| crystal | space group | case | theory | remark | result |
|---|---|---|---|---|---|
| clean β-Si3N4(0001) slab | - | surface Si atom (bonded to 3 N, and to Cl of the adsorbate; 0.2 Å below the adsorbate-free surface's top heavy atom) beside reacted AlMe2Cl (split into Al (on N), 2 × CH3 (on Si) and Cl (on Si)), at a coverage of 0.67/nm² | PBEsol ΔSCF on r2SCAN+rVV10 geometries | its lab check passed, but had no case like this; the surface is metastable, as it has a lower form; other products may be lower | core-level Si 2p3/2 binding energy (from the vacuum level of the adsorbate-free surface, calibrated to one measured line) 107.69 eV; core-level Si 2p3/2 binding-energy shift (relative to the substrate's own line) 0.96 eV |
| the aqueous oxidation of the Si-As bond of SiH2(OH)-AsH2 (a cluster model of arsenic-doped silicon) by H2O2 | - | 3 further explicit waters, etchant at 1 mol/L, multistep oxidation | ωB97M-V/SMD//B3LYP-D4 | this method missed its lab check | Gibbs energy of the reactant complex relative to the separated reactants (25 °C) 24.9 kJ/mol; Gibbs energy of the intermediate relative to the separated reactants (adduct, 25 °C) 72.1 kJ/mol; Gibbs energy of the second transition state relative to the separated reactants (As-O forms, Si-As breaks, O-O breaks and 2 H transfers, 25 °C) 104.1 kJ/mol; Gibbs energy of the product complex relative to the separated reactants (25 °C) -371.1 kJ/mol |
| gas-phase reaction GeCl2(py) → GeCl2 + pyridine | - | py: pyridine | ωB97M-V//PBE0-D3(BJ) | not checked against measurements | bond dissociation enthalpy at 298 K 94.1 kJ/mol; Gibbs energy of reaction at 298 K and 1 bar 46 kJ/mol; Gibbs energy of reaction at 500 K and 1 bar 12 kJ/mol; Gibbs energy of reaction at 700 K and 1 bar -21 kJ/mol |
| product-side complex on the gas-phase ligand-exchange pathway from IrF6 + Al(CH3)3 to Ir(CH3)F5 + Al(CH3)2F | - | quartet state | ωB97M-V//ωB97X-D3(BJ) | not checked against measurements; strong spin-orbit coupling is left out | enthalpy at 298 K relative to the separated reactants -516.3 kJ/mol |
| gaseous CF3CF2CH2 | - | - | ωB97M-V//ωB97X-D3(BJ) | not checked against measurements | adiabatic electron affinity (the anion is much stretched) 1.74 eV |
| stepped 4H-SiC(0001) surface with bilayer steps, H-terminated except at the reaction site | - | reaction SiH2Cl2(g) → SiHCl2* + H* (dissociative adsorption; SiHCl2 goes to the C atom and H to the Si atom) at an atom of a step's edge and a top atom bonded to it (bare C and bare Si), 2.62 nm² supercell | r2SCAN+rVV10 | - | zero-point correction to the activation barrier (from the adsorbed state) -0.01 eV; zero-point correction to the transition-state energy (relative to the separated reactants) 0.02 eV; zero-point correction to the adsorption energy before reaction 0.03 eV; zero-point correction to the reaction energy (from the separated reactants to the product) 0.08 eV |
| Mn-decorated Σ5 (210)[001] symmetric tilt GB in face-centred cubic Ir | - | substitutional at Ir site, 1.21 solute atoms/nm² | LDA | - | magnetic moment of the Mn solute 3.31 μB |
| CH2NC(CH3)NC* + O* → CHNC(CH3)NC* + OH* step on the (10-15) surface of Ru | - | - | r2SCAN+rVV10//rev-vdW-DF2 | not checked against measurements | reaction energy (each species adsorbed separately) 0.14 eV |
| clean Si(100)-p(2×2) with buckled dimers | - | (tert-butyl)phosphine adsorbed, surface cell area 1.18 nm² | r2SCAN+rVV10 | - | change in the cell's dipole moment on adsorption (positive if its positive end points outward) 0.76 e Å; zero-point correction to the adsorption energy 0.05 eV; harmonic entropy of adsorption (250 °C, 1 bar) -174 J/(mol K) |
| InGaZnO4 | P2/m | Pt on Ga's site, Ga and Zn ordered in rows, charge -1 | r²SCAN | - | Bader charge of Ga (mean over 2 atoms 3.5 Å from the defect's centre) 1.92 e; Bader charge of O (one atom 3.5 Å from the defect's centre) -1.30 e; Bader charge of In (mean over 2 atoms 3.6 Å from the defect's centre) 1.93 e; Bader charge of Zn (mean over 2 atoms 3.7 Å from the defect's centre) 1.32 e; Bader charge of O (mean over 2 atoms 4.1 Å from the defect's centre) -1.31 e; Bader charge of O (mean over 2 atoms 4.3 Å from the defect's centre) -1.31 e |
| interstitial O in amorphous Ga2O3 | - | at a site where it rests at charge 0 as a peroxide ion, with O bonded to Ga at 2.14 Å, Ga at 2.16 Å, and O bonded to Ga at 1.84 Å | HSE06 (relaxed in HSE06) | a learned potential made the glass; not checked against measurements, and a related check on crystals missed; one site in one model | effective correlation energy U -0.99 eV |
| the gas-phase reaction SnCl3(OtBu) → SnCl3(OH) + Me2C=CH2 | - | - | transition-state theory on ωB97M-V//PBE0-D3(BJ) | not checked against measurements | log10 of the high-pressure rate constant in s⁻¹ (200 °C) -9.4; log10 of the high-pressure rate constant in s⁻¹ (300 °C) -5.3; log10 of the high-pressure rate constant in s⁻¹ (400 °C) -2.4 |
| F_O in amorphous In-Ga-Zn-O (In:Ga:Zn = 2:1:3) | - | O position with first-shell Zn at 1.85, 2.10 Å and In at 2.15 Å in the undefected host, E_F at the CB minimum, (1/2)F2 and (1/2)O2 as energy references | r²SCAN | a learned potential made the glass; not checked against measurements; one site in one model; in a larger cell the conduction band may take its electrons; includes a lasting rearrangement of the glass | formation energy (charge -1) 0.91 eV |
| In-Ga-Zn oxide (amorphous, 4:2:3 metal atomic ratio) | - | In atom (bonded to 6 O; 3.27 Å from the defect) at interstitial H (charge -1; as a hydroxyl; nearest metals Zn at 2.5 Å, In at 2.7 Å, In at 2.7 Å, In at 2.9 Å and Ga at 3.1 Å) | r²SCAN | not checked against measurements; a learned potential made the glass; it may ionize in a larger cell; metals trap two of the electrons, and in HSE06 such forms are almost never as stable as charge +1; without the cell's charged background, about 0.2 eV higher per unit of positive charge; with the core hole its sign may differ | initial-state In 1s binding-energy shift (relative to its element's mean in the defect-free film) 0.11 eV; initial-state In 1s binding-energy shift (relative to the same atom without the defect) 0.09 eV |
| monoclinic HfO2 | P21/c | C substituting for O next to Sn substituting for Hf, charge +4, at a 3-fold site of O, C1 symmetry, local vibrational mode: the highest of 3, mainly a stretch of O-C | PBEsol at r2SCAN's lattice | its lab check passed, but had no case like this | harmonic wavenumber 1496 cm-1 |
| gaseous AlMe2(NiPr2) | - | name: (diisopropylamido)dimethylaluminium | B2GP-PLYP-D3(BJ)//ωB97X-D3(BJ) | not checked against measurements | adiabatic ionization energy 7.23 eV |